Computed values

Within GGA-PBEsol, monoclinic La3Bi6Sb2As in No. 12 is found to have a mean distance from Sb to its 12 nearest neighbours of 3.454 Å and a mean distance from As to its 12 nearest neighbours of 3.408 Å.